First-principles data

compound  system  theory  Bader net atomic charge of the reacting Cu at the saddle point [e]  Bader net atomic charge of the reacting Hf at the saddle point [e]  Bader net atomic charge of the reacting Cl at the saddle point [e]
clean copper (111) surface  reaction HfCl4 → HfCl3* + Cl* at a full inhibitor layer of butyl(dimethylamino)dimethylsilane (bound by SiMe2(nBu)(NMe2) → SiC8H20N* + ½ H2; 1.3 per nm²), 1.48 nm² surface unit cell  r2SCAN+rVV10  0.14  2.18  -0.60